DFT results

| crystal | case | functional | on-site force constant of P (softest direction) [eV/Å²] | on-site force constant of P (intermediate direction) [eV/Å²] | on-site force constant of P (stiffest direction) [eV/Å²] |
|---|---|---|---|---|---|
| 3C-SiC | P_i, in the q = +1 charge state | DFT (r2SCAN) | 14.7 | 24.7 | 27.7 |